Formula  Symmetry  Case  Functional  Atomic volume [Å³ per atom]
Ag₂In₂Se₃Te₃Zn₂  #1  -  r2SCAN  29.1
chalcopyrite AlCuTe₂  -  -1.6% biaxial strain in the (001) plane  PBEsol+D3  26.2